Simulation summary

Ru5Si3 in P63/mcm, neutral H interstitial defect, 32-site supercell, μ_Ru at the Ru-rich limit by PET-OMat-S (machine-learned potential) => energy of formation -0.12 eV
Al2Mo5Ti in P-4m2 by DFT (PBEsol) => ΔEf -0.27 eV/atom
elpasolite CrF6K2Na, substitutional Co on the Cr site, 1 out of 4 by r2SCAN+rVV10 (remark: doubtful: the moment doesn't fit the electron count, so bands are partly filled on this k-mesh) => calculated largest energy gap near the Fermi level 2.395 eV, calculated ε(lowest unoccupied) − ε(highest occupied) 0.000 eV
Ba4BiOTe in Cmcm, neutral Ba monovacancy (13-fold site), 28-atom cell, μi = μi(pure element) by DFT (r2SCAN) => energy of formation 0.54 eV
In2Al5GaP6Sb2 in Pm by DFT (PBEsol) => calculated band-gap energy 0.33 eV
BaCu3O4 in Cmmm, Li substituting for Cu (site 2 of 2), 1 in 12 by DFT (PBEsol) (remark: doubtful: the moment doesn't fit the electron count, so bands are partly filled on this k-mesh) => electronic density of states near the Fermi level (within about 0.4 eV) 0.295 states/eV per atom, spin polarization P close to the Fermi level 8.86 %, net spin magnetization integrated over the cell 1.216 Bohr magnetons, max. atomic spin moment ms 0.366 Bohr magnetons
GeRuTa in P-6m2 by DFT (PBEsol) => ΔEf -0.38 eV/atom
AgVZr in P4/nmm, substitutional W on the vanadium site, 1 out of 8 by r2SCAN-L (remark: doubtful: it includes the strain energy of another functional's geometry) => substitution energy E_sub -0.05 eV
NiPt2Y3, thin film exposing the (110) face, ≈12-Å-thick layer, film plane {110} in the underlying cubic frame, outermost Pt exchanged for Au by HSE03 (remark: doubtful) => E_vac − EF 3.17 eV
rhombohedral CNi3, substitutional Al on the Ni site, 4.17% Al-doped by OFR2 => electronic density of states near the Fermi level (within about 0.4 eV) 0.563 states/eV per atom
Fe3IrSc2 in P63/mmc by DFT (r2SCAN) (remark: doubtful) => lattice parameter a 4.963 angstrom, c lattice constant 8.410 angstrom
Pt3SSe7Sn in P3m1 by HSE06+D3(BJ) => electronic density of states near the Fermi level (within about 0.4 eV) 0.067 states/eV per atom
Br6KNaPb2 in R3, neutral Pb monovacancy (site 2 of 2), 30-atom host supercell by DFT (r2SCAN) => average outward movement of the atoms coordinating the defect site 0.061 angstrom, maximum change in position of a host atom 1.899 angstrom
CdZnIn4O8 in R3m, neutral H interstitial, 28-atom cell, from the pure elements by DFT (r2SCAN) => energy of formation 0.24 eV
AlB4Ca2Ga3O14 in R3 by DFT (r2SCAN) => effective mass of electrons 0.60 mₑ
BMn2 in I4/mcm, substitutional Mg on the Mn site, 1 out of 16 by DFT (r2SCAN) (remark: doubtful: the cells may be in different spin or electronic states, so their differences needn't come from the stated change) => substitution energy E_sub -1.72 eV